Simulation summary

Formula & System & Theory & Integrated spin magnetization in the atom's Voronoi volume [electrons] \\
\hline
monoclinic HfO$_{2}$ & Li–In complex ($\mathrm{Li_{i}}$–$\mathrm{In_{Hf}}$), charge +1, spin 1/2, about C1 symmetry, nucleus: Hf with 7 O at 2.05 to 2.24 Å, 3.56 Å from the atom with the most spin & r2SCAN on HSE06 geometries & -0.006 \\